DFT results

Calculations on the conversion of [Sb(OH)₃] to [Sb(C₆H₄O₂)(OH)(H₂O)] in water with uptake of C₆H₆O₂ and release of H₂O (ligand, in any protonation state: catecholate) with ωB97M-V/SMD//B3LYP-D4 with no outer waters (remark: not checked against measurements, and ωB97M-V/SMD's mean absolute error on binding constants is 8.1 log units) yield a log10 of the equilibrium constant at 25 °C of 1.2 and a standard Gibbs energy of reaction at 25 °C of -6.8 kJ/mol.
Calculations on the aqueous ligand substitution [SiO(OH)₃]⁻ + C₃H₄O₄ → [Si(C₃H₂O₄)(OH)₃]⁻ + H₂O (ligand, in any protonation state: malonate) with ωB97M-V/SMD//B3LYP-D4 with no outer waters (remark: not checked against measurements, and ωB97M-V/SMD's mean absolute error on binding constants is 8.1 log units) yield a log10 of the equilibrium constant at 25 °C of 6.1 and a standard Gibbs energy of reaction at 25 °C of -34.9 kJ/mol.
With PBE0-D3(BJ)/SMD//B3LYP-D4 with 12 explicit outer waters, we obtain for the aqueous-phase ligand substitution step [WOF₅(OH)]²⁻ + HF ⇄ [WOF₆]²⁻ + H₂O (remark: not checked against measurements, and ωB97M-V/SMD's mean absolute error on binding constants is 1.8 log units) a log10 of the equilibrium constant at 25 °C of 3.1.
With ωB97M-V/SMD//B3LYP-D4 with no outer waters, we obtain for the aqueous equilibrium [WO4]²⁻ + C2H4O2 + H2O ⇌ [WO2(C2H3O2)(OH)3]²⁻ (ligand, in any protonation state: acetate) (remark: not checked against measurements, and ωB97M-V/SMD's mean absolute error on binding constants is 8.1 log units) a log10 of the equilibrium constant at 25 °C of -2.6 and a standard Gibbs energy of reaction at 25 °C of 14.7 kJ/mol.
With ωB97M-V/SMD//B3LYP-D4 with 12 explicit outer waters, we obtain for the aqueous equilibrium [SiO(OH)3]⁻ + C6H6O2 ⇌ [Si(C6H4O2)(OH)3]⁻ + H2O (ligand, in any protonation state: catecholate) (remark: not checked against measurements, and ωB97M-V/SMD's mean absolute error on binding constants is 1.8 log units) a log10 of the equilibrium constant at 25 °C of 1.0 and a standard Gibbs energy of reaction at 25 °C of -5.6 kJ/mol.
Calculations on the aqueous-phase ligand substitution step [TiOF(OH)₃]²⁻ + HF ⇄ [TiOF₂(OH)₂]²⁻ + H₂O with ωB97M-V/SMD//B3LYP-D4 with no outer waters (remark: not checked against measurements, and ωB97M-V/SMD's mean absolute error on binding constants is 8.1 log units) yield a log10 of the equilibrium constant at 25 °C of 12.1 and a standard Gibbs energy of reaction at 25 °C of -69.0 kJ/mol.
With LC-ωPBE-D3(BJ)/SMD//B3LYP-D4 with no outer waters, we obtain for the addition of neutral H₃PO₄ to [Zr(HPO₄)(OH)₂(H₂O)₃] yielding [Zr(HPO₄)(H₂PO₄)(OH)(H₂O)₄] in aqueous medium (ligand, in any protonation state: phosphate) (remark: not checked against measurements, and ωB97M-V/SMD's mean absolute error on binding constants is 8.1 log units) a log10 of the equilibrium constant at 25 °C of 8.0.
With r2SCAN-D4/SMD//B3LYP-D4 with 12 explicit outer waters, we obtain for the conversion of [Si(OH)₄] to [Si(C₂H₄NO₂)(OH)₃] in water with uptake of C₂H₅NO₂ and release of H₂O (ligand, in any protonation state: acetohydroxamate) (remark: not checked against measurements, and ωB97M-V/SMD's mean absolute error on binding constants is 1.8 log units) a log10 of the equilibrium constant at 25 °C of -2.0.
Calculations on the aqueous ligand substitution [HfCl₂(OH)₂(H₂O)₂] + H⁺ + Cl⁻ → [HfCl₃(OH)(H₂O)₂] + H₂O with r2SCAN-D4/SMD//B3LYP-D4 with 12 explicit outer waters (remark: not checked against measurements, and ωB97M-V/SMD's mean absolute error on binding constants is 1.8 log units) yield a log10 of the equilibrium constant at 25 °C of -1.2.
With ωB97M-V/SMD//B3LYP-D4 with 12 explicit outer waters, we obtain for the aqueous equilibrium [Sn(OH)4(H2O)2] + C6H8O7 ⇌ [Sn(C6H6O7)(OH)2(H2O)2] + 2 H2O (ligand, in any protonation state: citrate) (remark: not checked against measurements, and ωB97M-V/SMD's mean absolute error on binding constants is 1.8 log units) a log10 of the equilibrium constant at 25 °C of 5.6 and a standard Gibbs energy of reaction at 25 °C of -32.2 kJ/mol.
With r2SCAN-D4/SMD//B3LYP-D4 with no outer waters, we obtain for the aqueous equilibrium [RuF2(OH)2(H2O)2] + HF ⇌ [RuF3(OH)(H2O)2] + H2O (remark: not checked against measurements, and ωB97M-V/SMD's mean absolute error on binding constants is 8.1 log units) a log10 of the equilibrium constant at 25 °C of 3.4.
With PBE0-D3(BJ)/SMD//B3LYP-D4 with 12 explicit outer waters, we obtain for the binding of neutral C₂H₅NO₂ to [NbO(OH)₃(H₂O)₂] in water yielding [NbO(C₂H₄NO₂)(OH)₂(H₂O)] and 2 H₂O (ligand, in any protonation state: glycinate) (remark: not checked against measurements, and ωB97M-V/SMD's mean absolute error on binding constants is 1.8 log units) a log10 of the equilibrium constant at 25 °C of 2.3.